First-principles data

We ran optB88-vdW//rev-vdW-DF2 on the reaction 7/2 IrSi(s) + Ir(acac)(CO)2(g) → 3/2 Ir3Si(s) + 2 SiO2(s) + 21/4 C(s) + 7/4 CH4(g) (acac: acetylacetonate) (remark: this method missed its lab check, putting depositions too far uphill) and found that its electronic reaction energy is -10.16 eV, its reaction free energy with each gas at 1 bar (200 °C) is -9.80 eV, its reaction free energy with each gas at 1 bar (300 °C) is -9.72 eV and its reaction free energy with each gas at 1 bar (400 °C) is -9.62 eV.

When the metal with the most spin at an O vacancy (charge +1) in a-InGaZnO (In:Ga:Zn = 2:1:1) is calculated with LAK on r2SCAN geometries (remark: not checked against measurements; a learned potential made the glass; the isotropic part lacks core polarization; such forms are almost never the stable ones; most sites may ionize in a larger cell), the isotropic ¹¹⁵In hyperfine coupling (mean over 17 sites where that is In) is 2428 MHz, the isotropic ¹¹⁵In hyperfine coupling (lowest of 17 sites where that is In) is 1203 MHz, the isotropic ¹¹⁵In hyperfine coupling (highest of 17 sites where that is In) is 4073 MHz, the scatter (1σ) of the isotropic ¹¹⁵In hyperfine coupling (over 17 sites where that is In) is 1003 MHz, the isotropic ¹¹⁵In hyperfine coupling (mean over the 10 sites where it's bonded to 4 O) is 2798 MHz and the isotropic ¹¹⁵In hyperfine coupling (mean over the 7 sites where it's bonded to 5 O) is 1900 MHz.

We ran r2SCAN ΔSCF on a metal with a share of the trapped electrons at an O vacancy holding one H (charge -1; with two electrons trapped on metals) in reduced-density amorphous InGaZnO4 (ρ = 5.24 g cm⁻³) (remark: not checked against measurements; a learned potential made the glass; some sites may ionize in a larger cell; most sites are probably less stable than at charge +1) and found that its scatter (1σ) of the core-level Ga 2p binding-energy shift (over 7 sites where that is Ga) is 0.27 eV and its scatter (1σ) of the core-level Zn 2p binding-energy shift (over 8 sites where that is Zn) is 0.33 eV.

When SiH3F* → SiH2F* + H* on Mo(321) is calculated with r2SCAN+rVV10//rev-vdW-DF2 (remark: not checked against measurements), the reaction energy (each species adsorbed separately) is -1.13 eV.

We ran r²SCAN on the fcc-Rh(111)/bcc-W(110) (7 ML)/fcc-Rh(111) junction (listed from the bottom up, matched at 6:5:6 surface cells, strained by up to 2.6%, each crystal's close-packed rows turned from the last one's by 19° then 19°, the two leads twinned) (remark: an idealized interface) and found that its interlayer spacing (between the W and the upper Rh) is 2.24 Å and its shortest W-Rh distance (between the W and the upper Rh) is 2.44 Å.

When the etch step (*O)3SiF + HF(g) + HF(g) → (*O)2SiF2 + *OH + HF(g) (HF breaking the Si-O back bond, with a second HF as the proton's relay) on amorphous SiO2 with 1.4 × 10¹⁴ free OH groups/cm² (at the Si that starts bonded to F at 1.58, O at 1.62, O at 1.64 and O at 1.66 Å, whose 1.66 Å bond breaks, 1.45 nm² cell) is calculated with r2SCAN+rVV10 (remark: not checked against measurements; one patch of a glass that a learned potential made; one site of one small amorphous model; the surface is metastable, as it has a lower form), the reaction energy (from the separated reactants to the separated products) is -1.96 eV, the reaction energy (from the separated reactants to the separated products, at the best site found) is -2.01 eV, the reaction energy (from the separated reactants to the adsorbed products, before desorption) is -2.29 eV and the desorption energy of the gaseous product is 0.33 eV.

When SiH2OCH(CH2N(CH3)2)(CH3) on Ni(111) is calculated with RPBE//rev-vdW-DF2 (remark: the same calculation in rev-vdW-DF2 missed its lab check), the formation energy (against CH4(g), NH3(g), H2O(g), SiH4(g) and H2(g)) is 4.73 eV.

We ran LC-ωPBE-D3(BJ)/SMD//B3LYP-D4 on the aqueous cleavage of the Si-Cl bond of Si(OSiH3)(OH)2-Cl (a cluster model of SiO2 with leftover Cl) by water (3 further explicit waters, in pure water, an alternative to the lowest path found, associative path) (remark: this method missed its lab check) and found that its Gibbs energy barrier at 25 °C (largest rise from the reactants or any minimum reached first) is 46.7 kJ/mol.

When polar orthorhombic (Pca21) ZrO2 with Y on 12.5% of the cation sites and W on 6.25% of the cation sites (stress-free, one quasi-random Zr26Y4W2O64 cell) is calculated with r²SCAN (remark: not checked against measurements), the calculated band gap (counting any defect levels) is 2.86 eV.

When *NH2 + *O → *NH + *OH on Ir(211) is calculated with harmonic transition-state theory on r2SCAN+rVV10//rev-vdW-DF2 (remark: the same calculation in rev-vdW-DF2 missed its lab check on barriers; the barrier may be too low, as DFT didn't follow the whole path; a much lower path may exist), the log10 of the forward rate constant in s⁻¹ (200 °C, per site at unit coverages) is -5.7, the log10 of the forward rate constant in s⁻¹ (300 °C, per site at unit coverages) is -2.5, the log10 of the forward rate constant in s⁻¹ (400 °C, per site at unit coverages) is -0.2 and the log10 of the backward rate constant in s⁻¹ (300 °C, per site at unit coverages) is 0.1.

When gaseous LaOBr⁻ (doublet, anion of: bromooxolanthanum) is calculated with ωB97X-D3(BJ), the zero-point energy is 0.066 eV.

When the reaction Ru(EtCp)2 → Ru(EtCp)* + EtCp* (Ru(EtCp)2 = bis(ethylcyclopentadienyl)ruthenium) on (0001) surface of wurtzite CoO bearing 5.7 bridging OH groups per square nanometre, representing cobalt native oxide (1.40 nm² cell) is calculated with r2SCAN+rVV10 (remark: not checked against measurements), the reaction energy (from the separated reactants to the adsorbed products, with the surface annealed) is 0.62 eV.

When slip by 1/3[1-100] on (0001) in Mg (P63/mmc) is calculated with RPBE on r2SCAN geometries (remark: not checked against measurements), the unstable stacking fault energy (relaxed only along the normal) is 88.6 mJ/m² and the fault energy after the whole slip (relaxed only along the normal) is 33.6 mJ/m².

When HCO* → CH* + O* on Ru(10-15) is calculated with RPBE//rev-vdW-DF2 (remark: not checked against measurements), the reaction energy (each species adsorbed separately) is -1.12 eV.

When the reaction Ge-H* + PH3 → Ge-PH2* + H2 on 2×1 reconstruction of the Si0.5Ge0.5 (100) surface terminated with one hydrogen per dimerized atom (1.22 nm² cell, gas at 10 Pa) is calculated with transition-state theory on r2SCAN+rVV10 (remark: this method missed its lab check on sticking probabilities; one random arrangement of the alloy; with estimated vibrations), the log10 of the net rate per site in s⁻¹, ignoring competing reactions (150 °C) is -20.9, the log10 of the net rate per site in s⁻¹, ignoring competing reactions (250 °C) is -16.7, the log10 of the net rate per site in s⁻¹, ignoring competing reactions (350 °C) is -13.8 and the log10 of the net rate per site in s⁻¹, ignoring competing reactions (450 °C) is -11.7.

When an interstitial Ru atom in hydrogenated amorphous silicon containing 10 at.% hydrogen (mean over cells' lowest sites) is calculated with r²SCAN (remark: not checked against measurements; a learned potential made the glass; an electronic state is unsure; charge or spin leaves the guest in some cells), the transition level above valence band (+1/0) is 0.06 eV.

We ran HSE06 on B_{Hf} in monoclinic HfO2 (P2_1/c, monoclinic) (charge +1, spin 1, about C1 symmetry, nucleus: Hf with 7 O at 2.03 to 2.20 Å, 4.39 Å from the atom with the most spin) (remark: a lower, rearranged state exists; the isotropic part lacks core polarization) and found that its isotropic ¹⁷⁷Hf hyperfine coupling a is -11.9 MHz and its axial ¹⁷⁷Hf hyperfine coupling b (A∥ = a + 2b) is -0.37 MHz.

We ran TASK on r2SCAN geometries on InGaZnO4 (R3m) with Ta on 6.25% of the In sites (7.7×10²⁰ cm⁻³) (crystal with Ga and Zn in separate layers, periodic array of neutral dopants, at the undoped r2SCAN lattice, no spin-orbit coupling) (remark: not checked against measurements) and found that its Fermi level above the conduction band edge (undoped host with as many electrons in rigid bands) is 1.326 eV and its density of states at the Fermi level (undoped host with as many electrons in rigid bands) is 2.2e+21 per eV per cm³.

When gaseous Mn(MeCp)(CO) (name: carbonyl(methylcyclopentadienyl)manganese) is calculated with ωB97M-V//ωB97X-D3(BJ), the ground-state spin multiplicity is 5.

When a shorted capacitor of (0001)-oriented wurtzite-type Al0.67Sc0.33N with (001)-oriented, SrO-terminated SrRuO3 electrodes (8 cation planes thick, ordered alloy with zigzag chains of the rarer cation, cubic perovskite SrRuO3 strained to fit the film, abrupt single-domain model, polarity named as it started, at the interface that the polarization points toward) is calculated with r2SCAN+rVV10 (remark: not checked against measurements; the electrode is strained by up to 6.2%; the film didn't stay uniform, so its phase and any polarization are only the starting ones; an electrode reconstructed), the areal density of contacts from the film's N to the electrode's Sr is 6.0 per nm², the shortest length of contacts from the film's N to the electrode's Sr is 2.88 Å, the mean length of contacts from the film's N to the electrode's Sr is 3.08 Å, the areal density of contacts from the film's Al to the electrode's Sr is 12.1 per nm², the shortest length of contacts from the film's Al to the electrode's Sr is 3.10 Å and the mean length of contacts from the film's Al to the electrode's Sr is 3.36 Å.

When the reaction AlCl3(g) → AlCl2* + Cl* (dissociative adsorption) at the two atoms of one dimer (bare Si and bare Si) on silicon (001)-2x1 passivated with chlorine except at the sites involved (2.36 nm² cell) is calculated with r2SCAN+rVV10 (remark: not checked against measurements), the adsorption energy before reaction (negative if bound) is -1.98 eV and the reaction energy (from the separated reactants to the product) is -1.97 eV.

We ran ωB97M-V//ωB97X-D3(BJ) on removal of one neutral bromine atom from SiFBrI⁺ in vacuum to leave SiFI⁺ (remark: not checked against measurements) and found that its dissociation energy at 0 K is 3.76 eV.

We ran LC-ωPBE-D3(BJ)/SMD//B3LYP-D4 with no outer waters on the aqueous conversion of [Ni(C6H8N3O2)(H2O)3]⁺ (octahedral, triplet, ligand bound by 1 amine N, 1 carboxyl O and 1 ring N, protonated at ring N) to [Ni(C6H8N3O2)(H2O)2]⁺ (square pyramidal, triplet, ligand bound by 1 amine N, 1 carboxyl O and 1 ring N, protonated at ring N) (balanced by liquid water; ligand, in any protonation state: L-histidinate) (remark: not checked against measurements) and found that its standard Gibbs energy change at 25 °C is 16.8 kJ/mol.

We ran harmonic transition-state theory on rev-vdW-DF2 on the reaction CCC* → C2* + C* on Ni/Si-terminated NiSi(111) (remark: this method missed its lab check on barriers; the surface itself rearranges; a much lower path may exist) and found that its log10 of the backward rate constant in s⁻¹ (300 °C, per site at unit coverages) is -2.7.